With r²SCAN+rVV10, we obtain for the band of the Si-O stretch of OH bonded to Si (mixed with the bend of OH bonded to Si; motion of the slab's own bonds; the lower in wavenumber of 2 such; 2 modes per cell) at the reacting site after the step O-Hf(C5H5)(OH)2* + H2O → O-Hf(OH)3* + CpH (earlier: HfCp(NMe2)3 binds at O-H and loses NMe2 as HNMe2, then H2O replaces the grafted group's NMe2 with OH, releasing HNMe2 (twice)) on α-cristobalite SiO2(101) surface with 4.9 single silanol groups per nm² (1.6 nm² cell) (remark: not checked against measurements; the product may have lower forms) an integrated IR absorption intensity per cell, polarised along the surface normal of 190 km/mol.